First-principles data

We ran PET-OMat-S (machine-learned potential) on LiMgP (P6₃mc) and found that its G_VRH is 30.18 GPa, its polycrystalline Young's modulus (Hill) is 74.50 GPa, its elastic tensor component C11 is 105.6 GPa, its elastic tensor component C12 is 34.26 GPa, its elastic tensor component C13 is 22.78 GPa and its elastic tensor component C33 is 65.00 GPa.
We ran PET-OMat-S (machine-learned potential) on In₅B₂PSb₆ (R3m) and found that its G_VRH is 19.29 GPa, its polycrystalline Young's modulus (Hill) is 50.71 GPa, its elastic tensor component C11 is 67.12 GPa, its elastic tensor component C12 is 28.89 GPa, its elastic tensor component C13 is 31.69 GPa and its elastic tensor component C33 is 97.64 GPa.
We ran PET-OMat-S (machine-learned potential) on AgInGeTe₃S (P1) and found that its G_VRH is 11.06 GPa, its polycrystalline Young's modulus (Hill) is 28.37 GPa, its highest phonon frequency at q = 0 for the cell used in the calculation is 322.6 1/cm, its E_mix (ref. AgInGeS₄ and AgInGeTe₄, both I4̄) is 11.18 meV atom⁻¹, its isotropic Poisson ratio (VRH) is 0.282 and its v_L (polycrystal) is 2.672 km s⁻¹.
When KLaTe2 (R-3m) is calculated with optB88-vdW, the G_VRH is 16.88 GPa, the polycrystalline Young's modulus (Hill) is 41.89 GPa, the elastic tensor component C11 is 54.91 GPa, the elastic tensor component C12 is 15.01 GPa and the elastic tensor component C13 is 17.02 GPa.
When Na2HgSiSeTe3 (Cm) is calculated with r²SCAN, the G_VRH is 8.56 GPa, the polycrystalline Young's modulus (Hill) is 22.77 GPa, the highest phonon frequency at q = 0 for the cell used in the calculation is 416.8 1/cm, the isotropic Poisson ratio (VRH) is 0.330, the v_L (polycrystal) is 2.620 km s⁻¹ and the polycrystalline transverse sound velocity is 1.319 km s⁻¹.
We ran PET-MAD-S 1.6 (machine-learned potential) on V5Ag (Cmmm) and found that its G_VRH is 52.93 GPa, its polycrystalline Young's modulus (Hill) is 143.5 GPa, its isotropic Poisson ratio (VRH) is 0.355, its v_L (polycrystal) is 5.730 km s⁻¹, its polycrystalline transverse sound velocity is 2.714 km s⁻¹ and its Debye temperature derived from elastic moduli is 377.5 K.
When TaNbV₄ (F4̄3m) is calculated with MACE-MPA-0 (machine-learned potential), the G_VRH is 91.08 GPa, the polycrystalline Young's modulus (Hill) is 238.0 GPa, the elastic tensor component C11 is 323.1 GPa, the elastic tensor component C12 is 146.4 GPa, the elastic tensor component C44 is 92.93 GPa and the isotropic Poisson ratio (VRH) is 0.307.
When In₂SeBr₂Cl₂ (Fmmm) is calculated with MACE-MPA-0 (machine-learned potential), the G_VRH is 6.03 GPa, the polycrystalline Young's modulus (Hill) is 16.01 GPa, the highest phonon frequency at q = 0 for the cell used in the calculation is 236.3 1/cm, the E_mix (ref. In₂SeCl₄ and In₂SeBr₄, both I4/mmm) is 1.818 meV atom⁻¹, the isotropic Poisson ratio (VRH) is 0.328 and the v_L (polycrystal) is 2.515 km s⁻¹.
When Rb₂Sb₂STe₃ (P1) is calculated with PET-OMAD-S (machine-learned potential), the G_VRH is 5.90 GPa, the polycrystalline Young's modulus (Hill) is 15.28 GPa, the highest phonon frequency at q = 0 for the cell used in the calculation is 327.1 1/cm, the isotropic Poisson ratio (VRH) is 0.296, the v_L (polycrystal) is 2.128 km s⁻¹ and the polycrystalline transverse sound velocity is 1.146 km s⁻¹.
We ran PET-OMAD-S (machine-learned potential) on Zr₃TiV₂C₆ (P3m1) and found that its G_VRH is 174.0 GPa, its polycrystalline Young's modulus (Hill) is 422.8 GPa, its elastic tensor component C11 is 477.6 GPa, its elastic tensor component C12 is 130.8 GPa, its elastic tensor component C13 is 142.8 GPa and its elastic tensor component C33 is 438.7 GPa.
We ran PET-OMat-S (machine-learned potential) on Ag₂CdGeS₂Se₂ (Fmm2) and found that its G_VRH is 15.29 GPa, its polycrystalline Young's modulus (Hill) is 41.58 GPa, its isotropic Poisson ratio (VRH) is 0.360, its v_L (polycrystal) is 3.702 km s⁻¹, its polycrystalline transverse sound velocity is 1.733 km s⁻¹ and its Debye temperature derived from elastic moduli is 197.6 K.
We ran PET-OMat-S (machine-learned potential) on RuNiGaMg (Pmmm) and found that its G_VRH is 76.40 GPa, its polycrystalline Young's modulus (Hill) is 194.6 GPa, its isotropic Poisson ratio (VRH) is 0.273, its v_L (polycrystal) is 5.646 km s⁻¹, its polycrystalline transverse sound velocity is 3.153 km s⁻¹ and its Debye temperature derived from elastic moduli is 436.7 K.